Simulation summary

Crystal & System & Functional & Remark & Result \\
\hline
InSb (F-43m) with Se on 6.25% of the Sb sites (9.0×10²⁰ cm⁻³) & periodic array of neutral dopants, at the undoped r2SCAN+rVV10 lattice, no spin-orbit coupling & LAK on r²SCAN geometries & not checked against measurements; the sampled k-points may miss some valleys & Fermi level above the conduction band edge (undoped host with as many electrons in jellium) 0.996 eV \\
Zn2SnO4 (P4122) doped with 1.5×10^21 cm^-3 Mo on Zn sites (6.25% substitution) & neutral impurity under periodic boundary conditions, site surrounded by 6 O, cell held at the undoped r2SCAN lattice, without spin-orbit coupling & LAK on r²SCAN geometries & not checked against measurements & Fermi level above the conduction band edge (undoped host with as many electrons in rigid bands) 1.361 eV; density of states at the Fermi level (undoped host with as many electrons in rigid bands) 2.2e+21 per eV per cm³ \\
sulfur-doped BP (F-43m) with a dopant concentration of 6.7×10²⁰ atoms/cm³ (1.56% of the phosphorus replaced) & periodically doped with neutral impurities, r2SCAN cell parameters from before doping, excluding SOC & DFT (r2SCAN) & not checked against measurements & Fermi level above the conduction band edge (undoped host with as many electrons in rigid bands) 0.193 eV; density of states at the Fermi level (undoped host with as many electrons in rigid bands) 5.2e+21 per eV per cm³ \\
sulfur-doped 3C-SiC (F-43m) with [S_Si] = 7.6×10²⁰ cm⁻³ (1.56% of that sublattice) & periodic doping, neutral charge state, lattice vectors held at pristine r2SCAN values, -43m symmetry at the dopant, SOC off & TASK on r²SCAN geometries & not checked against measurements; another form is close in energy, and other methods may prefer it & Fermi level above the conduction band edge 0.617 eV \\
F-43m AlSb with [Se_Sb] = 1.1×10²¹ cm⁻³ (6.25% of Sb sites) & periodic impurity array (q = 0), undoped r2SCAN+rVV10 latt. params., w/o SOC & TASK on r²SCAN geometries & not checked against measurements & Fermi level above the conduction band edge (undoped host with as many electrons in rigid bands) 0.289 eV; density of states at the Fermi level (undoped host with as many electrons in rigid bands) 6e+21 per eV per cm³ \\
Cl-substituted anatase TiO2 (I41/amd) ([Cl] = 1.8×10²¹ cm⁻³, 3.12% of O sites) & periodic neutral dopants, r2SCAN lattice of the undoped material, dopant site symmetry m, SOC not included & HSE06 on r²SCAN geometries & not checked against measurements; the Fermi level is uncertain & Fermi level above the conduction band edge 0.516 eV \\
Zn2SnO4 (P4122) doped with 3.1×10^21 cm^-3 In on Zn sites (12.5% substitution) & r2SCAN cell dimensions of the dopant-free crystal, periodic neutral dopants on 4-coordinate sites with O ligands, local point group 2, spin-orbit effects excluded & HSE06 on r²SCAN geometries & not checked against measurements; another form is close in energy, and other methods may prefer it; the Fermi level is uncertain & Fermi level above the conduction band edge 2.019 eV \\
heavily doped InGaZnO4 (R3m) in which 1.4×10²¹ vanadium atoms per cm³ replace 11.1% of the zinc atoms & crystal with separate Ga and Zn layers, neutral dopants in a periodic supercell, undoped r2SCAN lattice parameters, without SOC & LAK on r²SCAN geometries & not checked against measurements & Fermi level above the conduction band edge (undoped host with as many electrons in rigid bands) 1.309 eV; density of states at the Fermi level (undoped host with as many electrons in rigid bands) 2.1e+21 per eV per cm³ \\
F-43m BAs with [Si_B] = 1.1×10²¹ cm⁻³ (3.12% of B sites) & periodically doped with neutral impurities, r2SCAN cell parameters from before doping, excluding SOC & DFT (r2SCAN) & not checked against measurements & Fermi level above the conduction band edge (undoped host with as many electrons in rigid bands) 0.301 eV; density of states at the Fermi level (undoped host with as many electrons in rigid bands) 6.7e+21 per eV per cm³ \\
heavily Lu-doped ZnO (P6₃mc) at a doping level of 5.9×10²⁰ cm⁻³ (1.39% of Zn replaced) & periodically doped with neutral impurities, r2SCAN cell parameters from before doping, excluding SOC & TASK on r²SCAN geometries & not checked against measurements & Fermi level above the conduction band edge (undoped host with as many electrons in rigid bands) 0.789 eV; density of states at the Fermi level (undoped host with as many electrons in rigid bands) 1.4e+21 per eV per cm³ \\
I_S-doped wurtzite CdS (P63mc, 2.78% of S sites, 5.5×10²⁰ cm⁻³) & periodic impurity array (q = 0), undoped r2SCAN+rVV10 latt. params., w/o SOC & TASK on r²SCAN geometries & not checked against measurements & Fermi level above the conduction band edge (undoped host with as many electrons in jellium) 0.829 eV \\
α-phase Ga2O3 (space group R-3c) with 3.12% of the Ga atoms replaced by Sn (1.3×10²¹ cm⁻³) & periodically doped with neutral impurities, r2SCAN cell parameters from before doping, excluding SOC & DFT (r2SCAN) & not checked against measurements & Fermi level above the conduction band edge (undoped host with as many electrons in rigid bands) 1.280 eV; density of states at the Fermi level (undoped host with as many electrons in rigid bands) 2e+21 per eV per cm³ \\
In2O3 (cubic, Ia-3) with a substitutional I content of 9.5×10²⁰/cm³ (2.08% of O lattice sites) & periodically doped with neutral impurities, r2SCAN cell parameters from before doping, excluding SOC & HSE06 on r²SCAN geometries & not checked against measurements & Fermi level above the conduction band edge (undoped host with as many electrons in jellium) 1.230 eV \\
cubic ZnS (F-43m) with a 6.25% Cl fraction on the S sublattice (1.6×10²¹ cm⁻³) & periodically doped with neutral impurities, r2SCAN cell parameters from before doping, excluding SOC & TASK on r²SCAN geometries & not checked against measurements; the sampled k-points may miss some valleys & Fermi level above the conduction band edge (undoped host with as many electrons in jellium) 0.990 eV \\
2H polytype of WSe2 (P63/mmc) with bromine replacing 6.25% of the selenium (2.0×10²¹ dopant atoms per cm³) & layered crystal in bulk form, neutral dopant superlattice, r2SCAN+rVV10 cell parameters of the undoped host, SOC excluded & HSE06 on r²SCAN+rVV10 geometries & not checked against measurements & Fermi level above the conduction band edge (undoped host with as many electrons in rigid bands) 0.310 eV; density of states at the Fermi level (undoped host with as many electrons in rigid bands) 1.4e+22 per eV per cm³ \\